reduced-density amorphous InGaZnO₄ (ρ = 5.24 g cm⁻³), O atom (bonded to 2 In and 1 Ga; 2.83 Å from the defect) at an O vacancy holding one H (charge -1; as H on metal; the missing O was bonded to 2 In and 2 Zn; nearest metals Zn at 2.1 Å, In at 2.2 Å, In at 2.3 Å, Zn at 2.3 Å and Ga at 3.4 Å) / LAK on r2SCAN geometries (remark: such values missed their lab check; a learned potential made the glass; it may ionize in a larger cell; metals trap two of the electrons, and in HSE06 such forms are almost never as stable as charge +1) / electric quadrupole coupling constant C_Q of the O-17 nucleus: 4.80 MHz
cuprite (cuprous oxide), Ta_Cu / G₀W₀@r2SCAN + r2SCAN relaxation energies (remark: spin-orbit coupling matters here, and is left out; less sure for a partly filled d or f shell; a charge may not be stable; not converged with the cell's size; not checked against measurements) / (-/2-) thermodynamic transition level above the valence band edge: 1.84 eV
bare Si(001)-2×1, band of the Si-H stretch of SiH bonded to three Si (one mode per cell) at the reacting site after the step AsH3(g) → AsH2* + H* (at the two atoms of one dimer (bare Si and bare Si)), slab model with a cell area of 2.4 nm² / r2SCAN+rVV10 (remark: the product may have lower forms) / mean bond distance of the stretching bonds: 1.491 Å / k∥ (Cartesian, interatomic, along the bond): 16.2 eV/Å²
densified a-SiO₂, one HCl molecule, site of lowest insertion energy in one supercell, nearest atom of the unperturbed glass 2.9 Å from its center, tightest contact H–O 2.03 Å / r2SCAN on r2SCAN+rVV10 geometries (remark: not checked against measurements; the glass is a bond-switching model; for the intact gas, which may also react with the glass) / energy of solution from the gas phase (negative if energetically favourable): -0.14 eV